DFT results

## diamond cubic Si in Fd-3m, Bi on Si's site next to a vacancy of Si, charge +1, spin 1, about Cs symmetry, nucleus: Bi with 3 Si at 2.74 to 2.77 Å, part of the defect, 3.31 Å from the atom with the most spin
DFT-HSE06 results
remark: the ground state is unsure; the isotropic part lacks core polarization
smallest-magnitude principal value of the ²⁰⁹Bi hyperfine tensor: 3076 MHz
²⁰⁹Bi A<sub>yy</sub> (principal hyperfine value intermediate in magnitude): 3098 MHz
principal hyperfine constant A of ²⁰⁹Bi with the greatest absolute value: 3169 MHz